Simulation summary

crystal; space group; system; method; result
La2ScAlO6; R-3; titanium dopant on a scandium site (Ti(Sc)), 1 in 4; PBEsol; "lattice constant a 5.528 Å; lattice constant c 13.38 Å; mean distance from the doped site to its 6 nearest neighbours 2.009 Å; change in volume per atom -0.876 %"
PtAgCu2; Pmm2; manganese dopant on a copper site (Mn(Cu)) (next to 2 Ag, 6 Cu and 4 Pt), 6.25% Mn; r²SCAN; "lattice constant a 2.768 Å; lattice constant b 3.735 Å; lattice constant c 5.458 Å; mean distance from the doped site to its 12 nearest neighbours 2.708 Å; change in volume per atom 0.685 %"
GaAl2N3; P3m1; -; PBE; "lattice constant a 3.157 Å; lattice constant c 15.30 Å"
Mo3SeS5; -; isolated sheet; PBEsol; "lattice constant a 5.472 Å; mean distance to the nearest neighbour 2.404 Å; height between the outermost atoms 3.277 Å; mean distance from Mo to its 6 nearest neighbours 2.412 Å"